Q: What does DFT (r2SCAN) give for ordered Hf₀.₅Ti₀.₅Ir₃ (space group P4/mmm, No. 123)?
A: The density is 19.39 g/cm³, the energy above competing phases is 5 meV/atom, the cohesive energy is 7.53 eV/atom and the states at Fermi level is 0.67 per eV per atom.

Q: What does r2SCAN+rVV10 give for Cs1 I3 Zn1 (space group Cmc2₁, No. 36)?
A: The density is 4.58 g/cm³, the energy above competing phases is -1 meV/atom and the cohesive energy is 2.50 eV/atom.

Task: estimate the rev-vdW-DF2 result for MgSb2Te4 (space group R-3m).
Answer: density 5.92 g/cm³ and energy above competing phases 7 meV/atom

Q: What does hybrid DFT (HSE06) give for In1 Mg2 N1 (space group P6₃/mmc, No. 194)?
A: The density is 4.31 g/cm³ and the energy above competing phases is 51 meV/atom.

Task: estimate the DFT (r2SCAN) result for Hf₂InC MAX phase (space group P6₃/mmc, No. 194).
Answer: density 11.42 g/cm³, energy above competing phases -36 meV/atom, cohesive energy 6.50 eV/atom and states at Fermi level 0.23 per eV per atom
Experimentally, it has a density of 11.57 g/cm³ (theoretical density from lattice parameters).

Task: estimate the r2SCAN+rVV10 result for Bi2 Cd1 Si1 (space group I4̄2d, No. 122).
Answer: density 7.01 g/cm³, energy above competing phases 231 meV/atom, cohesive energy 2.58 eV/atom and states at Fermi level 0.01 per eV per atom

Q: What does r2SCAN+U give for Cu1 Ni3 O4 (space group Cmmm, No. 65)?
A: The density is 6.79 g/cm³ and the energy above competing phases is 35 meV/atom.

Q: What does DFT (r2SCAN) give for Co2NbGa (space group Fm-3m)?
A: The density is 8.96 g/cm³, the energy above competing phases is -117 meV/atom, the cohesive energy is 5.03 eV/atom and the states at Fermi level is 0.20 per eV per atom.